DFT results

Q: What does DFT-HSE06 give for a substitutional lead impurity at the gallium site (Pb_Ga) in AgCd2GaTe4 [I-42m, #121] (1/4 substitution)?
A: The theoretical largest spacing between adjacent energy levels near the Fermi level is 0.430 eV and the theoretical occupied-unoccupied gap is 0.000 eV.

Q: What does GW (G0W0@r2SCAN) give for a substitutional antimony impurity at the silicon site (Sb_Si) in CaAl2SiO6 [Cc, #9] (1/4 substitution) (remark: doubtful)?
A: The theoretical largest spacing between adjacent energy levels near the Fermi level is 2.661 eV.

Q: What does EV93 give for NaAg3Al2B2S8 [C2, #5]?
A: The strong optical absorption onset E_onset at 10 μm⁻¹ is 3.450 eV, the reflectance R at λ = 589 nm is 19.50 %, the index of refraction at 589 nm is 2.582, the optical extinction coefficient at a wavelength of 589 nm is 0.000, the index of refraction at 193 nm is 2.365 and the optical extinction coefficient at a wavelength of 193 nm is 1.480.

Q: What does DFT-PBEsol give for a substitutional niobium impurity at the neptunium site (Nb_Np) in NpSi2 [C2/c, #15] (1/8 substitution)?
A: The DOS near EF (about ±0.4 eV) is 1.613 states/eV per atom, the spin polarization near EF is 8.99 %, the net spin magnetization integrated over the cell is 3.885 μB and the max. atomic spin moment ms is 3.296 μB.

Task: estimate the DFT-r2SCAN result for MgLa2Pt3Sn4 [C222].
Answer: unit cell dimension a 6.359 Å, cell parameter along the b axis 6.364 Å and unit-cell parameter c 11.47 Å

Q: What does DFT-r2SCAN give for a neutral Cu vacancy in Ti4Cu3O12 [Im-3] (38-atom cell, from the pure elements)?
A: The formation energy E_f is 3.43 eV.

Task: estimate the rVV10 result for a sheet of Ta3TeI7 [P63mc] (1 layer) (remark: doubtful).
Answer: electron effective mass 1.88 mₑ

Task: estimate the DFT (LDA) result for Pd substituting for Se (site 1 of 2) in epsilon-InSe [P-6m2] (1 in 16) (remark: doubtful: it includes the strain energy of another functional's geometry).
Answer: substitution energy E_sub 1.37 eV

Task: estimate the DFT-r2SCAN result for neutral interstitial hydrogen (H_i) in Y8As3PS3 [R-3m, #166] (30-atom cell, μi = μi(pure element)).
Answer: formation energy E_f -0.61 eV

Q: What does LDA+U give for the (001) Cs2PuO2Cl4 surface [C2/m, #12] (5.9 Å thick film)?
A: The max. atomic spin moment ms is 1.723 μB.

Task: estimate the DFT-r2SCAN result for the (110) HfCoNiGa surface [F-43m, #216] (4.2 Å thick film).
Answer: E_surf 1.96 J/m^2

Q: What does r2SCAN+rVV10 give for a substitutional indium impurity at the aluminum site (In_Al) in A15 Mo3Al (12.5% In doping)?
A: The DOS near EF (about ±0.4 eV) is 0.430 states/eV per atom.

Q: What does HISS give for Au5Cu [P4/mmm]?
A: The DOS near EF (about ±0.2 eV) is 0.241 states/eV per atom.

Q: What does rev-vdW-DF2 give for the (110) surface of SrIn2I4 [C2/m] (13.3 Å film) (remark: doubtful: it includes the strain energy of another functional's geometry)?
A: The E_surf is 0.23 J/m^2.

Task: estimate the DFT-r2SCAN result for Al4Sb3P [P-43m].
Answer: arithmetic mean of the Voigt and Reuss shear moduli 36.23 GPa, Young's modulus E in the Hill approximation 91.04 GPa, highest zone-center phonon frequency of the computed cell 363.3 cm-1, formation energy referenced to the F-43m phases of AlP and AlSb 52.44 meV/atom, ν (Hill average) 0.257 and theoretical Vickers hardness (Hv, empirical model) 5.470 GPa

Task: estimate the SevenNet-l3i5 (machine-learned potential) result for the (100) surface of Cd5SSe4 [Immm] (3.9 Å film).
Answer: E_surf 0.21 J/m^2

Task: estimate the DFT-PBEsol result for AlIrCo4 [F-43m, #216].
Answer: volume per atom 11.7 Å³ per atom

Task: estimate the DD-r2SCANH result for a neutral barium vacancy (V_Ba) in BaSr2S3 [P-3m1, #164] (24-atom host supercell) (remark: doubtful).
Answer: net spin magnetization integrated over the cell 1.982 μB

Task: estimate the DFT-r2SCAN result for a neutral yttrium vacancy (V_Y) (site 2 of 2) in SrY2Te4 [P2/m, #10] (28-atom host supercell) (remark: doubtful: the moment doesn't fit the electron count, so bands are partly filled on this k-mesh).
Answer: net spin magnetization integrated over the cell 1.779 μB and max. atomic spin moment ms 0.199 μB

Task: estimate the DFT-PBEsol result for the (001) alpha-NaVO3 surface (11.1 Å thick film).
Answer: IP 6.86 eV

Task: estimate the DFT-PBEsol result for SrNi2F6 [C2/m, #12].
Answer: volume per atom 13.7 Å³ per atom

Task: estimate the DFT-r2SCAN result for a substitutional iron impurity at the tungsten site (Fe_W) in VWGeSi3 [Amm2, #38] (1/6 substitution).
Answer: unit cell dimension a 4.501 Å, cell parameter along the b axis 4.519 Å, unit-cell parameter c 7.840 Å, average distance from the impurity site to the 10 nearest atoms 2.574 Å and relative change in mean atomic volume -1.392 %

Task: estimate the DFT-r2SCAN result for Rh7Pd [Fm-3m, #225].
Answer: unit cell dimension a 7.637 Å

Q: What does AM05 give for a neutral arsenic interstitial (As_i) in K3NaCu2As2 [Pm, #6] (32-atom host supercell) (remark: doubtful: the moment doesn't fit the electron count, so bands are partly filled on this k-mesh)?
A: The theoretical largest spacing between adjacent energy levels near the Fermi level is 0.595 eV and the theoretical occupied-unoccupied gap is 0.000 eV.

Task: estimate the DFT-r2SCAN result for In2Ga2P3Sb [P1].
Answer: unit cell dimension a 4.105 Å, cell parameter along the b axis 7.173 Å and unit-cell parameter c 7.178 Å

Task: estimate the MACE-MPA-0 (machine-learned potential) result for the (11-20) surface of Ca4Ag2ZnGa [R-3m] (7.7 Å film).
Answer: E_surf 0.58 J/m^2

Q: What does DFT-HSE06 give for a substitutional bromine impurity at the sulfur site (Br_S) (next to 4 Zn) in MgZn2S3 [P31m, #157] (1/18 substitution) (remark: doubtful: it includes the strain energy of another functional's geometry)?
A: The substitution energy E_sub is 2.41 eV.

Task: estimate the DFT-HSE06 result for the (100) BaCuCrAs2 surface [I-4m2, #119] (6.1 Å thick film) (remark: doubtful: the cells may differ in a second way, such as a distortion that only some of them made, so their differences needn't come from the stated change).
Answer: spin polarization near EF 58.19 %

Q: What does evGW0@r2SCAN give for Pt4Ag2SeS5 [Cm, #8]?
A: The theoretical band-gap energy is 0.26 eV.

Q: What does DFT-PBEsol give for the (001) MnRhP surface [Pnma, #62] (7.0 Å thick film)?
A: The DOS near EF (about ±0.2 eV) is 0.559 states/eV per atom, the spin polarization near EF is -6.69 % and the max. atomic spin moment ms is 3.388 μB.

Task: estimate the DFT-PBEsol result for a substitutional rhenium impurity at the osmium site (Re_Os) in Y4OsBr4 [C2/c, #15] (1/4 substitution) (remark: doubtful).
Answer: net spin magnetization integrated over the cell 0.181 μB and max. atomic spin moment ms 0.009 μB

Task: estimate the PBEsol+DMFT result for VSnS2Se2 [P2/m, #10].
Answer: largest long-lived d-shell local moment in the paramagnetic state 0.801 μB, largest equal-time local magnetic moment of any d shell 1.919 μB and ratio of the quasiparticle effective mass to the band mass 1.614